In₃BN₂P₂ (space group P3m1) was studied in LDA, where its average DOS within approximately ±0.2 eV of the Fermi level equals 0.097 states/eV per atom.